Simulation summary

HSE06+D3(BJ) predicts that rhombohedral Hf<sub>2</sub>SnSe<sub>6</sub> (space group R-3, No. 148) has a calculated minimum direct band gap of 1.255 eV. PET-MAD-S 1.6 (machine-learned potential) gives trigonal RbRhTe<sub>2</sub> (space group P-3m1, No. 164) a Voigt–Reuss–Hill shear modulus of 27.00 GPa, a Young's modulus E in the Hill approximation of 67.62 GPa, a second-order elastic constant C<sub>11</sub> of 86.74 GPa, a second-order elastic constant C<sub>12</sub> of 29.48 GPa, a second-order elastic constant C<sub>13</sub> of 28.17 GPa and a second-order elastic constant C<sub>33</sub> of 67.35 GPa. OFR2 gives tetragonal NbVF<sub>6</sub> (space group I4/mmm, No. 139) a maximum local spin moment of 2.359 μB. r2SCAN+D3(BJ) predicts that K2CaTa2O7 (space group I4/mmm) has an average volume per atom of 14.0 Å^3/atom. GGA-PBEsol gives monoclinic H<sub>4</sub>NiO<sub>2</sub>Br<sub>2</sub> (space group C2/m, No. 12) an E<sub>f</sub> of -0.86 eV atom⁻¹. PET-MAD-S 1.6 (machine-learned potential) gives tetragonal Ta<sub>2</sub>Al (space group I4/mmm, No. 139) a lowest zone-center optical phonon frequency (negative if imaginary) of 135.6 cm^-1. r²SCAN predicts that chalcopyrite ZnSiP2 (space group I-42d) (+1.6% uniaxial strain along [100]) has an E(ε) − E(0) of 1.626 meV per atom and a uniaxial stress (+ tensile, − compressive) of 1.786 GPa. GGA-PBEsol gives monoclinic Al<sub>3</sub>GaAs<sub>2</sub>Sb<sub>2</sub> (space group C2, No. 5) an E<sub>f</sub> of -0.25 eV atom⁻¹. HSE predicts that ZrPdSi2 (space group R-3m) has a D(E) averaged from about 0.2 eV below to about 0.2 eV above E<sub>F</sub> of 0.156 states/eV per atom, an average electron speed at the Fermi level of 5.956 10⁵ m/s, a Voigt–Reuss–Hill shear modulus of 56.59 GPa, a Young's modulus E in the Hill approximation of 151.1 GPa, a second-order elastic constant C<sub>11</sub> of 263.4 GPa and a second-order elastic constant C<sub>12</sub> of 146.2 GPa. BEEF-vdW gives CdI2-type ZrTe<sub>2</sub> (uniaxial [11-20] strain of +3%) an average volume per atom of 32.6 Å^3/atom. r²SCAN predicts that 4H-ZnS (uniaxial [11-20] strain of +2%) has a static ε<sub>r</sub> of 8.6. Experimentally, unstrained ZnS (phase not stated) has a static permittivity of 8.6 (at 94 GHz). r²SCAN predicts that trigonal Ta<sub>3</sub>Ti<sub>3</sub>CN<sub>2</sub> (space group P3m1, No. 156) has a ρ<sub>calc</sub> of 10.31 g cm⁻³, a mean nearest-neighbor separation of 2.134 angstrom, an a of 3.043 angstrom, a lattice constant c of 14.58 angstrom and a mean bond length between the Ti site and its 3 nearest neighbours of 2.114 angstrom. GGA-PBEsol gives tetragonal BaMnGe (space group P4/nmm, No. 129) (biaxially strained by -3% in the (100) plane) a total magnetic moment per atom of 0.75 μ_B/atom. r²SCAN predicts that Sc4Sb3Se (space group Pm-3m) has an electrical resistivity at 300 K of 28.8 uOhm cm. r²SCAN predicts that VNiSi (space group C2/m) has a mean bond length between the V site and its 16 nearest neighbours of 2.803 angstrom. AM05 predicts that HgZn4S3Te2 (space group Imm2) has a calculated minimum direct band gap of 0.446 eV. HSE predicts that NaPSe2 (space group R-3m) has an average volume per atom of 21.3 Å^3/atom. r²SCAN gives Sr2SeTe (space group P4/mmm) an a of 4.604 angstrom, a lattice constant c of 6.512 angstrom, a ρ<sub>calc</sub> of 4.593 g cm⁻³, a mean nearest-neighbor separation of 3.255 angstrom and a shortest distance between strontium and a neighbouring atom of 3.255 angstrom. HISS gives tetragonal LaCo<sub>2</sub>Si<sub>2</sub> (space group I4/mmm, No. 139) (lattice parameters set to LaOs<sub>2</sub>Si<sub>2</sub> values) a calculated E<sub>g</sub> of 0.00 eV. PET-OMat-S+D3(BJ) (machine-learned potential) gives orthorhombic AuSi<sub>2</sub>P<sub>3</sub> (space group Imm2, No. 44) an average volume per atom of 18.8 Å^3/atom. GGA-PBEsol predicts that SrPdO3 (space group Cmcm) (remark: doubtful) has a harmonic average of the effective mass of holes over crystal directions of 2.070 mₑ. SevenNet-l3i5 (machine-learned potential) gives orthorhombic CaLaPd (space group Cmcm, No. 63) a Voigt–Reuss–Hill shear modulus of 9.43 GPa, a Young's modulus E in the Hill approximation of 25.90 GPa, a Poisson's ratio (Hill) of 0.374, an aggregate compressional wave velocity V<sub>P</sub> of 3.038 km/s, an isotropic aggregate V<sub>S</sub> of 1.364 km/s and a θ<sub>D</sub>^el of 145.5 K. r2SCAN+D4 predicts that Au4Al3 (space group I4/mmm) (+5.4% shear strain between [110] and [001]) has a D(E) averaged from about 0.2 eV below to about 0.2 eV above E<sub>F</sub> of 0.148 states/eV per atom. DD-RSH-CAM gives orthorhombic GaAlN<sub>2</sub> (space group Pmn2<sub>1</sub>, No. 31) (biaxially strained by -3% in the (001) plane) a calculated E<sub>g</sub> of 5.05 eV.